crystal & system & theory & remark & FS energy referenced to the separated reactants, neutral site and gas-phase H$_{2}$O [eV] \\
\hline
near-interface Si-O bond in nitrided SiO$_{2}$ on Si(001) & 0.9 Å into the amorphous SiO2 from interface 1, total charge 0, reaction: among the atoms of Si-O + H2O, a step that breaks O-H and forms Si-O and O-H & HISS & one path at one site in one model; not checked against measurements & 1.57 \\
regular Ga-O bond in the near-interface region of SiO$_{2}$ on the polar surfaces of GaN & 0.0 Å into the GaN from interface 1, the Ga face, (0001), of GaN against SiO2, total charge 0, reaction: Ga-O + H2O → Ga-OH + H-O & RPBE & one path at one site in one model; the end is hardly a minimum; not checked against measurements & -0.62 \\